Simulation summary

1. trigonal SrGeTeO6 (space group P312, No. 149), H interstitial defect: r2SCAN with HSE06 band edges (1+/1-) defect level above the top of the valence band 4.11 eV, (1+/1-) defect level below the bottom of the conduction band 1.02 eV